Computed values

RPBE on rescaled rev-vdW-DF2 geometries run on inward diffusion of H at the Si-terminated tetragonal MoSi2(112) surface, the most weakly bound atom of an adsorbed layer of 9.7 H atoms/nm² (8 per cell), with the others left on the surface, from its most stable site up to 2.15 Å deep to that 2.15 to 4.3 Å deep (remark: not checked against measurements) finished: overall classical barrier height (ZPE excluded) = 0.33 eV
CCSD(T)//PBE0-D3(BJ) run on gas-phase reaction Si(CH3)3(OC(CF3)(CHC(CF3)(O))) → Si(CH3)3(OH) + CF3CCC(CF3)O (remark: not checked against measurements) finished: heat of reaction, ΔH, at 298 K = 173.3 kJ/mol
PBEsol + Landauer transport run on bcc W(110) / Ti-terminated C49 TiSi2(010) junction, stack given from the bottom up, 9/5 in-plane cell matching, maximum strain 1.8%, parallel close-packed rows (remark: the same calculation in r2SCAN missed its lab check on sharp joins of pure metals; an idealized interface; may not be converged; a lower structure may exist) finished: specific resistance (resistance × area) = 10.3 fΩ m², ⟨R⟩ for electrons impinging from the bottom W lead = 91.4 %, mean electron reflection probability, upper TiSi2 side = 66.6 %, conductance per area from the Landauer formula = 0.07684 ×10¹⁵ S/m²
ωB97M-V/SMD//B3LYP-D4 with no outer waters run on monocation [MnF(OH)(H2O)4]⁺ in water solution, octahedrally coordinated, four unpaired electrons, S = 2 finished: Mn-F bond order (Wiberg) = 0.46, Mn–hydroxido Wiberg BO = 0.69, smallest Mn–O(water) Wiberg bond index (WBI) = 0.19, maximum Mn–OH₂ Wiberg bond index = 0.21
r2SCAN+rVV10 run on hydrogen-terminated silicon (100)-(2×1) with one hydrogen atom at each end of every dimer, band of the rock of CH2 bonded to C and Si (mixed with the symmetric Si-O stretch of O bonded to C and Si; 2 modes per cell) at the reacting site after the step Si-H* + Si(nPr)(OMe)3 → Si-Si(nPr)(OMe)2* + MeOH, lateral cell size 1.2 nm² (remark: not checked against measurements; this method's intensities are noisy on Si and Ge, and weak ones by twofold or more; the product may have lower forms) finished: per-cell infrared absorption intensity for light polarized normal to the surface = 36 km/mol
harmonic transition-state theory on optB88-vdW//rev-vdW-DF2 run on the reaction SiHOH* → OH* + SiH* on Ru(10-11) (remark: the same calculation in rev-vdW-DF2 missed its lab check on barriers) finished: log10(k_f/s⁻¹) at 200 °C = 4.5, log10(k_f/s⁻¹) at 300 °C = 5.9, log10(k_f/s⁻¹) at 400 °C = 6.8, log10 k_b (s⁻¹ per site, unit coverages) at 300 °C = 5.8
PBEsol (partly with r2SCAN force constants) + T-matrix and Boltzmann transport run on cubic BAs in F-43m, no. 216, In substitutional on B (In_{B}), charge-neutral (remark: the same calculation in r2SCAN missed its lab check; from a small supercell, whose images affect the defect strongly) finished: defect density threshold for 10% suppression of κ_ph at T = 300 K = 5.8e+17 per cm³, defect density threshold for 50% suppression of κ_ph at T = 300 K = 6.3e+18 per cm³
GGA-PBEsol run on polar orthorhombic HfO2 in Pca2_1, no. 29, interstitial Si (Si_{i}), lowest-energy structure on the migration pathway (remark: a rival form or path lies close; not checked against measurements) finished: minimum eigenvalue of the elastic dipole tensor P(q = +4), electron chemical potential at the VBM (positive for a defect that expands the host) = 9.1 eV, median eigenvalue of P_ij for q = +4 and E_F = E_v (positive = lattice expansion) = 17.2 eV, maximum eigenvalue of the elastic dipole tensor P_ij for q = +4 and E_F = E_VBM (positive = expansive) = 40.9 eV